Compound, System, Method, Remark, Result
Si-I, "Zn_Si, charge -1, spin 1/2, about Cs symmetry, nucleus: Si with 3 Si at 2.34 to 2.35 Å and 1 Zn at 2.50 Å, with the most spin", DD-PBE0 on HSE06 geometries, -, net spin on the atom (in its Voronoi cell) 0.258 electrons
4H-SiC, "(O_C–O_C) defect complex, 4H polytype, charge +1, spin 1/2, on the hexagonal site of C and the hexagonal site of C, about C1 symmetry, nucleus: Si with 3 C at 1.87 to 1.88 Å, with the most spin", DFT-HSE06, this charge is never the stable one, net spin on the atom (in its Voronoi cell) 0.386 electrons; net s spin on the atom (in its PAW sphere) 0.039 electrons; net p spin on the atom (in its PAW sphere) 0.145 electrons; net d spin on the atom (in its PAW sphere) 0.005 electrons